According to B3LYP-D4/C-PCM, the first intermediate in the aqueous cleavage of the Ge-Ge bond of Ge(GeH3)(OH)F-GeH3 (a cluster model of germanium) by HF (3 further explicit waters, etchant at 1 mol/L, associative path; at this point: adduct) has a Ge-Ge distance (bond to the leaving group) of 2.443 Å. At the B3LYP-D4/C-PCM level, aqueous GeH2-Ge on an edge of a ten-atom cage cut from germanium and capped with H, as on a (100) face (initial state, bond at the dash not yet attacked) shows a Ge-Ge distance (bond to the leaving group) of 2.441 Å.